First-principles data

Experiment gives MnCrF5 (phase not stated) a Curie-Weiss temperature of -16 K (magnetic susceptibility).
Q: What does r2SCAN+U fit to orders give for MnCrF$_{5}$ (space group C2/c, no. 15)?
A: The Curie–Weiss temperature Θ$_{CW}$ from exchange parameters fitted to magnetic orderings is 17 K.